[r2SCAN] amorphous InGaZnO4, O atom (bonded to 1 In and 2 Ga; 3.13 Å from the defect) at interstitial H (charge +1; as a hydroxyl; nearest metals Ga at 2.4 Å, Zn at 2.5 Å, In at 2.7 Å, Ga at 2.8 Å and In at 3.1 Å) (remark: such values missed their lab check; a learned potential made the glass): oxygen-17 quadrupolar coupling C_Q = 4.02 MHz, electric field gradient asymmetry parameter = 0.42
[HSE06-D3(BJ)//r²SCAN+rVV10] Cu2O(100) with 5.6 bridging OH/nm² (model of native copper oxide), inhibitor layer of ethanol (bound by EtOH + OH* → C2H5O* + H2O), supercell area of 1.43 nm² (remark: r2SCAN+rVV10 missed its lab check on layers' densities and losses): ΔE per molecule added, θ = 4.2 → 4.9 nm⁻² = -0.15 eV, ΔE per molecule added, θ = 4.9 → 5.6 nm⁻² = -0.17 eV
[r²SCAN+rVV10] short-circuited VN(111)/Hf0.5Zr0.5O2(111)/VN(111) capacitor with a ferroelectric Pca2_1 film and N-terminated electrodes, 6 cation planes thick, ordered alloy, rock-salt VN strained to fit the film, abrupt single-domain model, polarization counted from cubic fluorite, planes counted from the interface that the polarization points away from (remark: not checked against measurements; the electrode is strained by up to 6.9%; an electrode reconstructed): DOS(E_F) of cation plane 1 = 0.0067 per eV per cation, DOS(E_F) of cation plane 2 = 0.00032 per eV per cation, DOS(E_F) of cation plane 3 = 1.9e-05 per eV per cation, DOS(E_F) of cation plane 4 = 8.7e-05 per eV per cation, DOS(E_F) of cation plane 5 = 0.0018 per eV per cation, DOS(E_F) of cation plane 6 = 0.034 per eV per cation
[DD-RSH-CAM] zinc blende aluminium arsenide (F-43m, No. 216), Au-on-Al substitution: zero-phonon line for electron capture in charge state 0 = 1.34 eV, relaxation energy for electron capture in charge state 0 = 0.21 eV, mean energy of the phonons coupled to electron capture by a center of charge 0 = 34 meV, HR factor S, lower limit (e⁻ capture, charge state 0) = 6.2, classical energy barrier to non-radiative electron capture by the defect in charge state 0 = 1.51 eV, E_em (radiative e⁻ capture, initial charge 0) = 1.13 eV
[RPBE//rev-vdW-DF2] H2* + F* → HF* + H* step on the Al-terminated (110) facet of Al3Ti (remark: the saddle has no imaginary mode on a rigid slab; DFT didn't follow the whole path): activation barrier with respect to the separately adsorbed reactants = 1.35 eV
[r²SCAN+rVV10] HfO2 in the polar orthorhombic Pca2_1 structure with La replacing 3.12% and Sc replacing 3.12% of the cations, charge-balanced by vacancies on 1.56% of the O sites, unstressed, one Hf30LaScO63 special quasi-random structure, single-domain, long axis labelled 1, positive 3 along the polarization relative to the fluorite parent phase (remark: not checked against measurements): second-order elastic constant C44 = 94 GPa, second-order elastic constant C55 = 91 GPa, second-order elastic constant C66 = 127 GPa
[HISS] O-site F dopant in amorphous InGaZnO (In/Ga/Zn = 1/3/2), O site coordinated by one Ga (1.79 Å), two Zn (1.94, 2.10 Å) and one In (2.41 Å) in the pristine host (remark: a learned potential made the glass; not checked against measurements; one site in one model; the ion has left its site, so it's more like an interstitial near a neutral vacancy): (1-/1+) charge transition level below the CBM = -0.06 eV
[r2SCAN] antipolar Pbca phase of ZrO2 with 6.25% of the cations replaced by Y, another 6.25% by Sc and 3.12% of the O atoms removed for charge compensation, fully relaxed Zr28Y2Sc2O62 supercell, one special quasi-random structure (remark: not checked against measurements; a more distorted form of the stress-free polar phase is lower): energy relative to the polar orthorhombic Pca2_1 phase = -3.8 meV per formula unit
[r²SCAN+rVV10] freestanding (101)-oriented tetragonal Hf0.5Zr0.5O2 (P42/nmc) thin film with a thickness of 8 cation layers, hkl for a 3.6 × 3.6 × 5.2 Å cell, Hf/Zr planes alternating, 4 × (O → 2 F) per face per 45 Å² (remark: not checked against measurements; the film left that phase as it relaxed, and what it became depends on the search): mean M–(μ_3-O) bond distance on the face with the lower vacuum energy level = 2.06 angstrom, average Bader charge Q_B of oxygen with 3 neighbouring cations at the face where the vacuum level is lower = -1.25 e, mean M–(μ_4-O) bond distance on the face with the lower vacuum energy level = 2.19 angstrom, average Bader charge Q_B of oxygen with 4 neighbouring cations at the face where the vacuum level is lower = -1.33 e
[r²SCAN+rVV10] mono-F-terminated Si(100)-(2×1) (one F bonded to each dimer atom), etch step (*Si)GeF3 + F(g) → *Si• + GeF4(g) (F• breaking the last Ge-Si back bond, from the Ge side; once the site has reacted with 2 F2; Ge in place of the reacting Si atom), cell area 1.18 nm² (remark: not checked against measurements): energy of reaction between the separated reactants and the separated products = -2.71 eV
[HSE06] wurtzite aluminium nitride (P63mc, No. 186), As-on-Al substitution, charge -3, spin 1/2, about C1 symmetry, nucleus: Al with 4 N at 1.84 to 1.92 Å, 2.73 Å from the atom with the most spin (remark: this charge is never the stable one): e²qQ/h of ²⁷Al = -5.76 MHz, asymmetry parameter η = 0.57, Voronoi atomic spin population ρ = 0.025 electrons, N_s↑ − N_s↓ in the atom's PAW sphere = -0.001 electrons, p-projected spin magnetization within the atom's PAW sphere = 0.001 electrons, N_d↑ − N_d↓ in the atom's PAW sphere = 0.005 electrons
[r2SCAN] titanium disilicide (Fddd, No. 70), diffusion of interstitial Br, kick-out configuration with Br in place of Si at the energy minimum, taken at the highest saddle for 3D migration, with 2 Ti and 6 Si around Br and host Si away from the lattice positions: nearest Br–Ti separation = 2.40 angstrom, nearest Br–Si separation = 2.44 angstrom, off-centre distance of bromine from the closest ideal silicon site (vacated) = 1.26 angstrom
[ωB97M-V//ωB97X-D3(BJ)] gaseous SFCl, name: chlorofluorosulfur: ΔE_relax (cation, neutral geometry → cation geometry) = -0.21 eV
[r2SCAN] amorphous In-Ga-Zn-O (In:Ga:Zn = 1:1:2), O atom (neighbours Zn at 1.82 Å (which has 3 O), Zn at 1.91 Å (4 O), In at 2.06 Å (5 O); 3.4 Å from the defect) at an O vacancy (charge +1; the missing O was bonded to 1 In and 3 Zn; nearest metals Zn at 1.9 Å, In at 1.9 Å, Zn at 2.3 Å, Zn at 2.5 Å and Zn at 3.5 Å) (remark: a learned potential made the glass; this form is never the stable one in HSE06): N_s↑ − N_s↓ in the atom's PAW sphere = 0.004 electrons, p-projected spin density integrated over the atomic PAW sphere = 0.081 electrons
[optB86b-vdW on r²SCAN geometries] pentatitanium trisilicide (P63/mcm, No. 193), vacancy-assisted Zn migration, substitutional on the Ti site, paired with a Ti vacancy, chemical potentials limited by the elemental phases or spontaneous vacancy formation, competing compounds neglected (remark: the same calculation in r2SCAN missed its lab check; diffusion in real samples may be far faster): E_a for diffusion, equilibrium c_v, Ti-rich = 5.03 eV, E_a for diffusion, equilibrium c_v, Si-rich = 3.79 eV
[r²SCAN with a full core hole] amorphous In-Ga-Zn-O (In:Ga:Zn = 3:1:2), O atom (neighbours Ga at 1.85 Å (which has 5 O), Zn at 1.97 Å (4 O), Zn at 2.02 Å (4 O), In at 2.25 Å (4 O); 2.87 Å from the defect) at an O vacancy (charge 0; the missing O was bonded to 2 In and 1 Ga; nearest metals In at 1.5 Å, In at 1.6 Å, Ga at 2.9 Å, Ga at 3.1 Å and In at 3.4 Å), broadening of 1 eV, energy axis shifted so the ZnO peak matches experiment (remark: such values missed their lab check; a learned potential made the glass; it may ionize in a larger cell; includes a lasting rearrangement of the glass): oxygen K-edge photoabsorption onset (defined by σ reaching 0.25 Mb) = 531.93 eV, intensity-weighted mean energy of the O K-edge absorption (528–548 eV) = 539.02 eV, O K-edge XANES peak energy (peak 1 of 3) = 535.4 eV, absorption peak position E_peak at the O K edge (peak 2 of 3) = 540.3 eV, O K-edge absorption peak energy (3rd of 3 peaks) = 543.3 eV
[HISS] monoclinic hafnium(IV) oxide, Li at an interstitial site, M_tot = 0 μ_B at q = +1, M_tot = 1 μ_B at q = 0 (remark: one charge is never the lowest (negative U); from an extrapolated curve; such barriers missed their lab check, and real ones can be far lower): E_b,n (classical, CC diagram, q = +1 before capture) = 0.09 eV, Marcus barrier for conduction-band electron capture by the +1 charge state = 0.10 eV
[r²SCAN-D4//ωB97X-D3(BJ)] the gas-phase dissociative electron attachment e⁻ + ZrCl2(NH2)2 → ZrCl(NH2)2 + Cl⁻ (remark: not checked against measurements): minimum energy thermochemically required for the reaction at 0 K = 1.52 eV
[RPBE//rev-vdW-DF2] CH2N(CH2)CH2C(CH2)O_ads on copper (111) (remark: the same calculation in rev-vdW-DF2 missed its lab check): E_f (vs. CH4(g), H2O(g), NH3(g), H2(g)) = 9.28 eV
[r²SCAN-D4//ωB97X-D3(BJ)] gas-phase ion-pair formation e⁻ + GaMe3(NMe3) → GaMe3⁻ + NMe3⁺ + e⁻ (remark: not checked against measurements): minimum energy thermochemically required for the reaction at 0 K = 8.38 eV
[r²SCAN+rVV10] polar orthorhombic HfO2 (space group 29) with cation-site Nd at 6.25% and compensating O vacancies on 1.56% of the O sublattice, (001) film, in-plane biaxial strain -2%, a single quasi-random Hf30Nd2O63 configuration: V/N_cation = 32.78 Å3, d_polar, anion average, referenced to fluorite sites = 0.290 angstrom, mean of the two in-plane normal stresses (positive in tension) = -9.6 GPa
[r²SCAN+rVV10//rev-vdW-DF2] reaction Ru(C6H6)(chd)* → Ru(cyclo[CH2CHCHCHCHCH])(C6H6)* + H* on Ru(0001) precovered with 7.5 H per nm², 1.59 nm² cell, chd: 1,3-cyclohexadiene (remark: the same calculation in rev-vdW-DF2 missed its lab check on clean surfaces' barriers; any barrier to entering the layer is left out): TS energy vs. gas-phase reactant = -0.63 eV
[r²SCAN on PBEsol geometries] TaSi2 (P6222), randomly placed Ta vacancies, 12.2 per 100 lattice sites, or 37% of the Ta sites: approximate Ta share of the projected DOS at the Fermi level = 66 %, approximate Si share of the projected DOS at the Fermi level = 34 %
[PBEsol ΔSCF on r²SCAN+rVV10 geometries] pristine molybdenum (110) substrate, C atom (in C6H6N; bonded to H and 2 C, and to Mo of the surface; C-C 1.43 to 1.45 Å, C-surface Mo 2.39 Å) of the adsorbed product of the step aniline → NHPh* + H* (aniline dissociates at a bond to H), areal coverage of 0.89 per square nanometer (remark: not checked against measurements; the product may have lower forms): ΔBE(C 1s) vs. C bonded to H and 2 C in C6H5NH2(g) (heavy-neighbor distances 1.39 and 1.40 Å, adsorbate-free surface work function added) = -0.59 eV
[ωB97M-V//ωB97X-D3(BJ)] gaseous Hf(NH2)2(NMe2), name: diamido(dimethylamido)hafnium: Hf 5d character of the vertically ionized orbital = 58 %, Hf 6s character of the vertically ionized orbital = 36 %, vacated-MO fraction outside the free atoms' occupied AO shells (vertical ionization) = 4 %, root-mean-square orbital radius r_rms of the electron removed by vertical ionization = 1.8 angstrom
[rev-vdW-DF2] AlHI2 adsorbate on the Al/Rh-terminated RhAl(110) facet (remark: this method missed its lab check; a bond is so stretched that an adsorbate may be little more than its pieces; some starts fell apart, so it may be short-lived): adsorption energy E_ads (negative = bound) = -3.11 eV, E_f [reference phases: Al(s), HI(g), H2(g)] = -4.53 eV
[r²SCAN + SOC] Pd3In (Pm-3m, No. 221) (remark: not checked against measurements): resistivity–mean free path product, constant-λ approximation = 10.2 ×10⁻¹⁶ Ω m²
[r²SCAN ΔSCF on r²SCAN+rVV10 geometries] gaseous tetrakis(tert-butoxo)hafnium (Hf(OtBu)4), Hf atom (bonded to 4 O), molecule in isolation (remark: its lab check passed, but lacked some of these elements; its calibration, in a metal, may not carry over; less sure for a transition metal in a compound): vacuum-referenced Hf 4f7/2 core-level binding energy calibrated against one experimental peak = 21.07 eV
[r2SCAN] amorphous Ga-Zn oxide (Ga:Zn = 1:5), Zn atom (bonded to 4 O; 3.05 Å from the defect) at interstitial H (charge +1; as a hydroxyl; nearest metals Zn at 2.4 Å, Zn at 2.5 Å, Zn at 2.5 Å, Zn at 2.6 Å and Zn at 2.6 Å) (remark: such values missed their lab check; a learned potential made the glass): C_Q(⁶⁷Zn) = -18.4 MHz, electric field gradient asymmetry parameter = 0.75
[scalar-relativistic CCSD(T)] free pair of neutral carbon and titanium atoms, collision: head-on, energy: CM frame, electronic state: lowest found (remark: not checked against measurements): distance of closest approach at 1 eV = 1.243 angstrom, distance of closest approach at 3 eV = 1.189 angstrom, distance of closest approach at 10 eV = 1.072 angstrom, distance of closest approach at 30 eV = 0.914 angstrom, distance of closest approach at 100 eV = 0.712 angstrom, distance of closest approach at 300 eV = 0.524 angstrom
[r²SCAN+rVV10] amorphous Al2O3 with 7.2×10¹⁴ F atoms/cm², reaction Al* + 3 F* + 3 HNMe2(g) → Al vacancy + Al(NMe2)3(g) + 3 HF(g) at a top Al atom (originally bonded to 2 O and 2 F), cell area 1.11 nm² (remark: this method missed its lab check on which materials etch; one patch of a glass that a learned potential made; the surface is metastable, as it has a lower form): net reaction energy per atom removed = 6.50 eV
[LDA] wurtzite Zn0.67Mg0.33O with Ce on 2.08% of the cation sites and compensating vacancies on 2.08% of the cation sites, stress-free, one quasi-random Zn30Mg16CeO48 cell, single domain (remark: the same calculation in r2SCAN+rVV10 missed its lab check): piezoelectric modulus d33 = 15.0 pm/V, piezoelectric modulus d31 = -6.6 pm/V, piezoelectric modulus d15 = -9.8 pm/V, clamped-film piezoelectric coefficient d33,f along c = 8.14 pm/V